r2SCAN+rVV10 run on ordered Ta0.5Nb0.5N (Imm2) finished: N(E) within ~0.2 eV of EF = 0.045 states/eV per atom
SCAN run on CoRu (R-3m), on the lattice of CoFe finished: net spin moment = 0.60 μB/atom